Formula, Symmetry, Method, Computed lowest direct band-gap energy E_dir [eV], Orientationally averaged effective hole mass (harmonic average) [m_0]
Ca4SbTe2Cl, I4/mmm, HSE06, 1.966, 0.585